Computed values

Within rev-vdW-DF2, the step SiH3SiH2SiH2* → SiH2SiH2* + SiH3* on the tetragonal polymorph of MoSi2, (110) facet, Mo/Si-terminated is found to have a TS bond distance of the cleaving Si–Si bond of 2.69 Å, a magnitude of the TS imaginary frequency with the slab atoms held fixed of 133 cm-1, a q_ads(TS), net Bader charge of -0.59 e and a zero-point energy correction to the forward activation energy of 0.00 eV.